compound  symmetry  method  magnetisation μ0M [T]
monoclinic Sr2EuSbO6  P21/c  r2SCAN  0.48